DFT results

[SevenNet-l3i5 (machine-learned potential)] CeZnMg (space group P63/mmc): formation energy per atom = -0.16 eV atom⁻¹
[BEEF-vdW] SnSi4C (space group P3m1): mean atomic volume = 18.7 Å³/atom
[DFT (PBEsol)] VSi (space group Fm-3m): calculated band gap E_g = 0.00 eV
[DFT (PBEsol)] Li3GaN2 (lithium gallium nitride) (space group Ia-3), -3% biaxial strain in (110), no Poisson relaxation (remark: without LO-TO splitting): ω_max(Γ) = 792 cm^-1
[DFT (PBEsol)] La2Mn2Al2C (space group C2/m), AFM, alternating (010) planes: mean atomic volume = 18.9 Å³/atom
[hybrid DFT (HSE06)] CaGe2Te3 (space group Immm): calculated band gap E_g = 1.17 eV
[DFT (PBEsol)] Ga3Te4 (space group C2/m): near-Fermi-level density of states (DOS, window half-width ≈ 0.2 eV) = 0.235 states/eV per atom
[LDA+U] FeGaO3 (space group P63/mmc), spins 90° spiral (remark: doubtful: differences from other cells or methods may come from unequal k-meshes, smearings or other settings): energy relative to the FM-initialized state = -1.887 meV per Fe atom
[DFT (r2SCAN)] Sr2Ca2SbBiSe (space group I4mm): mean atomic volume = 35.5 Å³/atom
[MACE-MPA-0 (machine-learned potential)] LaZn2GaAl (space group Imm2): softest optical mode frequency at q = 0 (negative if unstable) = 67.11 cm^-1
[DFT (r2SCAN)] Pb4Cu4TeSSe4 (space group P-1), using the Ba4Cu4TeSSe4 cell parameters: mean nearest-neighbour distance = 2.639 angstrom, mean first-shell distance at the Pb site = 3.454 angstrom
[DFT (r2SCAN)] PbCd3Se2S2 (space group P1), P1 configuration, 50% heteroatomic pairs (remark: doubtful: it includes the strain energy of another functional's geometry): energy measured from that of the Cm ordering with an unlike-pair fraction of 64% = 13.45 meV per atom
[DFT (r2SCAN)] TaNbIr10 (space group C2/m): formation energy per atom = -0.43 eV atom⁻¹
[r2SCAN-L] FePTe4 (space group C2/m) (remark: doubtful: it includes the strain energy of another functional's geometry): formation energy per atom = 0.06 eV atom⁻¹
[DFT (PBEsol)] CoPdNi4 (space group C2/m), -3% uniaxial strain along [100]: distance from palladium to the furthest atom in its first coordination sphere = 2.561 angstrom, mean transverse strain ε_trans = 1.198 %
[DFT (PBEsol)] Ta3Nb2Fe (space group Cmmm), AFM, alternating (110) planes: net magnetization = 0.00 μB per atom
[DFT (PBEsol)] MoMnAs (space group P4/nmm), -3% uniaxial strain along [100]: net magnetization = 0.00 μB per atom
[DFT-LDA] AuGa2Sb3As6 (space group P3m1): near-Fermi-level density of states (DOS, window half-width ≈ 0.4 eV) = 0.339 states/eV per atom
[DFT (r2SCAN)] Hg2PoTe (space group P4/mmm), +2% uniaxial strain parallel to [110]: near-Fermi-level density of states (DOS, window half-width ≈ 0.2 eV) = 0.601 states/eV per atom, average band velocity magnitude at E_F = 7.423 10⁵ m/s, elastic strain energy = 2.477 meV per atom, applied uniaxial stress (σ > 0 for tension) = 1.214 GPa
[DFT (r2SCAN)] Ti2CrIr2CuGa2 (space group P-4m2), +1.5% uniaxial strain parallel to [100]: net magnetization = 0.22 μB per atom
[DFT (r2SCAN)] NbNi2 (space group P63/mmc): calculated band gap E_g = 0.00 eV
[hybrid DFT (HSE06)] MgCd3Hf4N8 (space group C2): formation energy per atom = -0.99 eV atom⁻¹
[r2SCAN+D3(BJ)] C6H14Fe2N4O4Te2 (space group P-1): direction-averaged hole mass m_h (harmonic mean) = 1.732 m_0
[MS2] GeH2Br2 (dibromogermane) (space group C2/m), using the GeH2Cl2 cell parameters: CBM effective mass = 0.41 m_0